Calculated properties

When Mg2MnSbO6 in P1 is calculated with r2SCAN+U, the average vibrational frequency of the magnesium atoms is 331 cm⁻¹, the average vibrational frequency of the manganese atoms is 275 cm⁻¹, the average vibrational frequency of the antimony atoms is 240 cm⁻¹ and the average vibrational frequency of the oxygen atoms is 459 cm⁻¹. When Sr6Nb2O11 in P1 is calculated with r2SCAN (remark: signs depend on the cell's orientation), the lattice-mediated part of the Pockels coefficient r22 is -0.57 pm/V, the lattice-mediated part of the Pockels coefficient r21 is -0.44 pm/V, the lattice-mediated part of the Pockels coefficient r62 is -0.35 pm/V, the lattice-mediated part of the Pockels coefficient r32 is 0.12 pm/V, the lattice-mediated part of the Pockels coefficient r61 is -0.24 pm/V and the lattice-mediated part of the Pockels coefficient r43 is 0.00 pm/V. When conduction-band electrons in Ca2YBiO6 in R3 is calculated with r2SCAN with spin–orbit coupling, the peak τ-scaled power factor σS²/τ at 300 K is 11 ×10¹⁰ W/(m K² s), the peak τ-scaled power factor σS²/τ at 600 K is 28 ×10¹⁰ W/(m K² s) and the peak τ-scaled power factor σS²/τ at 900 K is 36 ×10¹⁰ W/(m K² s). We ran r2SCAN on MgZn3S4 in I-42m and found that its ε(0) is 7.9. When conduction-band electrons in SrCd2P2 in P-3m1 is calculated with r2SCAN with spin–orbit coupling, the Seebeck coefficient S at T = 900 K and doping concentration 1e+18 cm⁻³ is -568 uV/K, the Seebeck coefficient S at T = 900 K and doping concentration 1e+19 cm⁻³ is -373 uV/K, the Seebeck coefficient S at T = 900 K and doping concentration 1e+20 cm⁻³ is -199 uV/K and the Seebeck coefficient S at T = 900 K and doping concentration 1e+21 cm⁻³ is -102 uV/K. We ran r2SCAN+U on NiFeGaO4 in Imma (at 600 kelvin) and found that its phonon thermal conductivity in the a direction inside one 100 nm grain is 6.6 W m⁻¹ K⁻¹, its intragranular κ_lat along the b axis (grain size 100 nm) is 7.5 W m⁻¹ K⁻¹ and its κ_L along c in a single 100 nm grain is 6.9 W m⁻¹ K⁻¹. We ran r2SCAN on RbIn(SeO3)2 in Pnma (at 300 kelvin) and found that its phonon frequency below which 50% of the heat is carried for a grain size of 100 nm is 44 cm⁻¹ and its phonon frequency below which 90% of the heat is carried for a grain size of 100 nm is 160 cm⁻¹. When CoIn2GeO6 in R3 (at 300 kelvin) is calculated with r2SCAN+U, the phonon frequency below which 50% of the heat is carried for a grain size of 100 nm is 83 cm⁻¹ and the phonon frequency below which 90% of the heat is carried for a grain size of 100 nm is 198 cm⁻¹. We ran r2SCAN on Sr3CoON2 in P4/mmm (at 600 kelvin) and found that its phononic part of the thermal conductivity for heat flow along the crystallographic a axis is 2.5 W m⁻¹ K⁻¹, its lattice thermal conductivity along the b axis is 2.5 W m⁻¹ K⁻¹ and its κ_ph ∥ c is 3.0 W m⁻¹ K⁻¹. When TiTa2C3 in Immm is calculated with r2SCAN, the mean on-site force constant Φ_ii of Ti is 205 N/m, the mean on-site force constant Φ_ii of Ta is 269 N/m and the mean on-site force constant Φ_ii of C is 262 N/m. We ran r2SCAN+U on spinel CoCr2O4 and found that its μ_Co is -2.48 Bohr magnetons and its μ_Cr is 2.45 Bohr magnetons. We ran r2SCAN with spin–orbit coupling on electrons in DyOF in R-3m and found that its Seebeck coefficient S at T = 900 K and doping concentration 1e+18 cm⁻³ is -754 uV/K, its Seebeck coefficient S at T = 900 K and doping concentration 1e+19 cm⁻³ is -556 uV/K, its Seebeck coefficient S at T = 900 K and doping concentration 1e+20 cm⁻³ is -358 uV/K and its Seebeck coefficient S at T = 900 K and doping concentration 1e+21 cm⁻³ is -161 uV/K. In experiments on AgNO3 (Pbca), the static permittivity is 9 (300 K). When AgNO3 in R3c is calculated with r2SCAN, the ε(0) is 7.5. When K3YSi2O7 in P6_3/mmc is calculated with r2SCAN (remark: has imaginary modes), the frequency of the most unstable phonon mode is -45 cm⁻¹ and the frequency of the highest phonon mode is 1107 cm⁻¹. When conduction-band electrons in LuBiO4 in P2/c is calculated with r2SCAN with spin–orbit coupling (remark: The undoped crystal's own electrons and holes change the coefficient by 10 μV/K or more up to 10¹⁸ per cm³ at 900 K, and the second set's often at heavier doping and lower temperature too. Those values hang on the gap, and on giving electrons and holes the same relaxation time. r2SCAN usually makes a gap too narrow. HSE06 gives these bands a gap of 2.06 eV), the Seebeck coefficient S at T = 300 K and doping concentration 1e+18 cm⁻³ is -347 uV/K, the Seebeck coefficient S at T = 300 K and doping concentration 1e+19 cm⁻³ is -164 uV/K and the Seebeck coefficient S at T = 300 K and doping concentration 1e+20 cm⁻³ is -49 uV/K. When GeB4O7 in Pmn2_1 is calculated with r2SCAN (remark: signs depend on the cell's orientation), the Pockels coefficient r42 is 3.73 pm/V, the Pockels coefficient r33 is 2.97 pm/V, the Pockels coefficient r51 is 2.59 pm/V, the Pockels coefficient r13 is 2.53 pm/V and the Pockels coefficient r23 is 2.44 pm/V. We ran HSE06 on Sr2HfO4 in P4_2/ncm and found that its electronic contribution to the dielectric constant is 3.58, its optical refractive index is 1.89, its birefringence is 0.002, its sub-gap reflectivity R is 0.095 and its electronic part of the polarisability (α_el) is 11.8 Å³ per formula unit. We ran r2SCAN+U on GeV2O6 in P-1 (at 600 kelvin) and found that its phononic part of the thermal conductivity for heat flow along the crystallographic a axis is 10 W m⁻¹ K⁻¹, its lattice thermal conductivity along the b axis is 4.4 W m⁻¹ K⁻¹ and its κ_ph ∥ c is 5.2 W m⁻¹ K⁻¹. When holes in NaNbO3 in R3c is calculated with HSE06 with spin–orbit coupling, the Seebeck coefficient S at T = 600 K and doping concentration 1e+18 cm⁻³ is 868 uV/K, the Seebeck coefficient S at T = 600 K and doping concentration 1e+19 cm⁻³ is 669 uV/K, the Seebeck coefficient S at T = 600 K and doping concentration 1e+20 cm⁻³ is 471 uV/K and the Seebeck coefficient S at T = 600 K and doping concentration 1e+21 cm⁻³ is 272 uV/K. We ran r2SCAN on Sr3Cu2O5 in Immm (at 300 kelvin) and found that its phonon thermal conductivity in the a direction inside one 100 nm grain is 4.6 W m⁻¹ K⁻¹, its intragranular κ_lat along the b axis (grain size 100 nm) is 6.3 W m⁻¹ K⁻¹ and its κ_L along c in a single 100 nm grain is 3.8 W m⁻¹ K⁻¹. We ran r2SCAN+U on BaFe2O4 in Cmc2_1 and found that its root-mean-square displacement of oxygen atoms along a at 298 K is 0.115 angstrom, its root-mean-square displacement of oxygen atoms along b at 298 K is 0.105 angstrom and its root mean square atomic displacement (O, ∥ c, 298 K) is 0.110 angstrom. When LaY2In3Te6 in C2/m is calculated with r2SCAN with spin–orbit coupling (remark: The undoped crystal's own electrons and holes change the coefficient by 10 μV/K or more up to 10¹⁸ per cm³ at 300 K, up to 10¹⁹ at 600 K and up to 10¹⁹ at 900 K, and the second set's often at heavier doping and lower temperature too. Those values hang on the gap, and on giving electrons and holes the same relaxation time. r2SCAN usually makes a gap too narrow. HSE06 gives these bands a gap of 0.28 eV), the intrinsic charge-carrier density (n_i, 300 K) is 4e+17 cm⁻³, the intrinsic charge-carrier density (n_i, 600 K) is 5.8e+18 cm⁻³ and the intrinsic charge-carrier density (n_i, 900 K) is 1.8e+19 cm⁻³. When p-type transport in vacancy-ordered double perovskite Cs2PtCl6 is calculated with r2SCAN with spin–orbit coupling (remark: The holes are so heavy that they may hop rather than move in bands, which the calculation assumes), the Seebeck coefficient S at T = 600 K and doping concentration 1e+18 cm⁻³ is 766 uV/K, the Seebeck coefficient S at T = 600 K and doping concentration 1e+19 cm⁻³ is 567 uV/K, the Seebeck coefficient S at T = 600 K and doping concentration 1e+20 cm⁻³ is 368 uV/K and the Seebeck coefficient S at T = 600 K and doping concentration 1e+21 cm⁻³ is 162 uV/K. When Ca4BiNTe in Cmcm is calculated with r2SCAN with spin–orbit coupling (remark: The undoped crystal's own electrons and holes change the coefficient by 10 μV/K or more up to 10¹⁸ per cm³ at 900 K, and the second set's often at heavier doping and lower temperature too. Those values hang on the gap, and on giving electrons and holes the same relaxation time. r2SCAN usually makes a gap too narrow. HSE06 gives these bands a gap of 0.87 eV), the intrinsic electrical conductivity divided by the relaxation time at 300 K is 8.2e-06 ×10¹⁸ per Ω m s, the intrinsic electrical conductivity divided by the relaxation time at 600 K is 0.0075 ×10¹⁸ per Ω m s and the intrinsic electrical conductivity divided by the relaxation time at 900 K is 0.096 ×10¹⁸ per Ω m s. We ran r2SCAN with spin–orbit coupling on electrons in RbNa2BO3 in Pmmn and found that its Seebeck coefficient S at T = 600 K and doping concentration 1e+18 cm⁻³ is -486 uV/K, its Seebeck coefficient S at T = 600 K and doping concentration 1e+19 cm⁻³ is -291 uV/K and its Seebeck coefficient S at T = 600 K and doping concentration 1e+20 cm⁻³ is -119 uV/K. When AlBS3 in Cmc2_1 is calculated with r2SCAN and r2SCAN+rVV10, the highest polar longitudinal optical phonon frequency is 787 cm⁻¹. When 1T-ZrTe2 (at 300 kelvin) is calculated with r2SCAN+rVV10 (remark: metallic, and in good metals electrons carry most of the heat; the lattice part leaves out scattering by electrons, so may be too high), the PBEsol+SOC carrier thermal conductivity LσT at 300 K is 13 W m⁻¹ K⁻¹, the phonon thermal conductivity is 6.5 W m⁻¹ K⁻¹, the isotopically pure lattice thermal conductivity is 6.6 W m⁻¹ K⁻¹, the lattice thermal conductivity including grain-boundary scattering (100 nm grains) is 4.2 W m⁻¹ K⁻¹, the lattice thermal diffusivity is 5.0 mm²/s, the volumetric heat capacity at constant volume is 1.30 MJ/(m³ K) and the anharmonic linewidth/frequency (heat-capacity-weighted, %) is 1.5. When p-type transport in Ca7NbSi2N9 in P2_1/m is calculated with HSE06 with spin–orbit coupling, the peak τ-scaled power factor σS²/τ at 300 K is 11 ×10¹⁰ W/(m K² s), the peak τ-scaled power factor σS²/τ at 600 K is 20 ×10¹⁰ W/(m K² s) and the peak τ-scaled power factor σS²/τ at 900 K is 23 ×10¹⁰ W/(m K² s). When Co7NiSi16 in Fm-3m is calculated with r2SCAN, the temperature coefficient of resistivity at 300 K is 0.42 % per K, the ρ(77 K) is 0.76 μΩ-cm, the electronic mean free path λ at T = 300 K weighted by contribution to the current is 13 nm, the transport relaxation time τ_tr (Drude model, 300 K) is 15 fs, the electronic thermal conductivity κ_e at 300 K estimated using the Wiedemann-Franz law is 79 W m⁻¹ K⁻¹ and the Drude plasma energy is 5.9 eV. When Cs5NaBi2 in P6_3/mmc is calculated with r2SCAN+rVV10 (remark: has imaginary modes), the frequency of the most unstable phonon mode is -11 cm⁻¹. When WMoSe4 in P-6m2 (at 300 kelvin) is calculated with r2SCAN+rVV10, the frequency at which the normalised accumulated lattice thermal conductivity reaches 50% is 66 cm⁻¹ and the frequency at which the normalised accumulated lattice thermal conductivity reaches 90% is 115 cm⁻¹. When Sr4P2Se in Fd-3m (at 600 kelvin) is calculated with r2SCAN+rVV10, the phonon frequency below which 50% of the heat is carried for a grain size of 100 nm is 47 cm⁻¹ and the phonon frequency below which 90% of the heat is carried for a grain size of 100 nm is 111 cm⁻¹.